Computed values

Within PET-OMAD-S (machine-learned potential), AlCuS4Zn2 in I-4 is found to have a lowest optical phonon frequency at Γ (imaginary shown as negative) of 87.98 1/cm.

As4SiS8 in F-43m (at 0.5 GPa) was studied in DFT-r2SCAN, where its lowest optical phonon frequency at Γ (imaginary shown as negative) equals 47.31 1/cm, its average electronic part of the relative permittivity equals 10.08, its mean long-wavelength refractive index equals 3.174 and its n_e − n_o equals 0.000.

AlNaS2 in C2/c was studied in DFT-r2SCAN, where its lowest optical phonon frequency at Γ (imaginary shown as negative) equals 91.57 1/cm.

Pb2S3Se3Ti in P3m1 (on the lattice of TiSn2S3Se3) was studied in r2SCAN+D3(BJ), where its lowest optical phonon frequency at Γ (imaginary shown as negative) equals 16.94 1/cm.

Within DFT-PBEsol, N3Ru5W in P3m1 is found to have a lowest optical phonon frequency at Γ (imaginary shown as negative) of -48.83 1/cm.

stannite CdCu2S4Sn (at 6 GPa) was studied in DFT-HSE06, where its lowest optical phonon frequency at Γ (imaginary shown as negative) equals 51.86 1/cm.

Within DFT-HSE06, Al2CuPt3 in P3m1 is found to have a lowest optical phonon frequency at Γ (imaginary shown as negative) of 33.16 1/cm.

KInS in P21/m (+3% biaxial strain in the (001) plane) was studied in DFT-PBEsol, where its lowest optical phonon frequency at Γ (imaginary shown as negative) equals 47.85 1/cm, its average electronic part of the relative permittivity equals 6.910 and its mean long-wavelength refractive index equals 2.629.

RbAlSi in P-6m2 was studied in DFT-PBEsol, where its lowest optical phonon frequency at Γ (imaginary shown as negative) equals 80.54 1/cm.

Al2Ni in Fm-3m was studied in DFT-r2SCAN, where its lowest optical phonon frequency at Γ (imaginary shown as negative) equals 278.6 1/cm.

Within DFT-PBEsol, Ba5Ga in P4/mmm is found to have a lowest optical phonon frequency at Γ (imaginary shown as negative) of 23.35 1/cm.

Y3PtGa3Si2 in P-62m was studied in DFT-PBEsol, where its lowest optical phonon frequency at Γ (imaginary shown as negative) equals 96.31 1/cm, its phonon-limited basal-plane resistivity at 300 K equals 48.66 μΩ-cm, its phonon resistivity ρ_ph parallel to c at T = 300 K equals 62.98 μΩ-cm, its electron-phonon coupling constant λ equals 0.581 and its 300 K electron mean free path equals 4.854 nm.

A15 W (-0.5% uniaxial strain along [110]) was studied in GFN1-xTB (tight binding), where its lowest optical phonon frequency at Γ (imaginary shown as negative) equals 44.55 1/cm.

Within DFT (LDA), AlB2 in P6/mmm (-1% uniaxial strain along [0001]) is found to have a lowest optical phonon frequency at Γ (imaginary shown as negative) of 314.9 1/cm.

Mo3S5Te in P3m1 was studied in r2SCAN+rVV10, where its lowest optical phonon frequency at Γ (imaginary shown as negative) equals 19.73 1/cm.

Within DFT-PBEsol, CuGePTe in R3m is found to have a lowest optical phonon frequency at Γ (imaginary shown as negative) of 50.39 1/cm.